Computed values

Formula	Space group	Theory	Remark	Result
In₂LiPS₂	I4̄m2, tetragonal	PET-OMat-S (machine-learned potential)	-	volume 24.4 Å³/atom
TiPdCuIn	F-43m	PET-OMat-S (machine-learned potential)	without LO-TO splitting	top optical phonon 191 cm-1